DFT results

* step NbBr5* + Si* → NbBr4* + SiBr* on Si-terminated NbSi2(10-12) at a pre-existing Si coverage of 13.7 per nm², lateral cell area: 1.53 nm²: r2SCAN+rVV10//rev-vdW-DF2 (remark: the same calculation in rev-vdW-DF2 missed its lab check on clean surfaces' barriers; the surface itself rearranges; the layer has a lower arrangement that the search missed) activation barrier from reactants adsorbed at infinite separation 1.05 eV